| crystal | system | functional | remark | A_iso(²⁹Si) [MHz] | anisotropic HF interaction constant b for ²⁹Si (defined by A∥ = a + 2b) [MHz] |
|---|---|---|---|---|---|
| 4H-SiC | fluorine in an interstitial position paired with a boron-for-silicon substitution (F_i–B_Si), 4H polytype, charge -1, spin 1/2, on the quasi-cubic site of Si, about C1 symmetry, nucleus: Si with 4 C at 1.83 to 1.89 Å, 4.29 Å from the atom with the most spin | DFT-HSE06 | this charge is never the stable one; the isotropic part lacks core polarization | -28.7 | -3.10 |